AuAgMg2O4 (space group Cmmm); MS0; volume per atom 11.8 Å3/atom